Calculated properties

half-Heusler YPdSb
functional: r²SCAN+rVV10
total magnetic moment per atom: 0.0 μB/atom

bismuth scandium oxide (BiScO₃) (R3c)
functional: DFT-r2SCAN
total magnetic moment per atom: 0.0 μB/atom

NaInSe2 (R-3m)
functional: DFT-r2SCAN
total magnetic moment per atom: 0.0 μB/atom

Heusler ScPd2Al (Fm-3m)
functional: DFT-r2SCAN
total magnetic moment per atom: 0.0 μB/atom

A15 Mo₃Os (Pm3̄n)
functional: DFT-r2SCAN
total magnetic moment per atom: 0.0 μB/atom